TASK on r²SCAN+rVV10 geometries predicts that a wurtzite Al$_{0.67}$Sc$_{0.33}$N(0001) thin-film capacitor with its top and bottom Mo(110) electrodes shorted together (8 cation planes thick, ordered alloy with zigzag chains of the rarer cation, bcc Mo strained to fit the film, single domain, with 1/3 F added for each outermost cation at its top interface, polarized away from the top interface) (remark: not checked against measurements; an interface reacted) has an E$_{z}$ in the film (+z along the out-of-plane polarization) of 1.8 MV/cm.
r²SCAN+rVV10 gives a shorted capacitor of tetragonal (P4mm) BaTiO3 (001) on SrO-ended SrRuO3(001) and under Ag(001) (17 cation planes thick, ending in TiO2, cubic perovskite SrRuO3 and fcc Ag strained to fit the film, abrupt single-domain model, polarized away from the top interface) (remark: not checked against measurements; sensitive to spin; carriers spilled into the film in r2SCAN+rVV10, so barriers and fields reflect a pinned band edge, not the interface) an E$_{z}$ in the film (+z along the out-of-plane polarization) of 0.5 MV/cm.
r²SCAN+rVV10 predicts that a short-circuited Ru(0001)/Hf$_{0.5}$Zr$_{0.5}$O$_{2}$(111)/Ru(0001) capacitor with a polar Pca2_1 film (6 cation planes thick, ordered alloy, hcp Ru strained to fit the film, abrupt single-domain model, polarization counted from cubic fluorite, with Mo in place of all the outermost cations and 1 O added for each outermost cation at its top interface, polarized away from the top interface) (remark: not checked against measurements) has an E$_{z}$ in the film (+z along the out-of-plane polarization) of -2.6 MV/cm.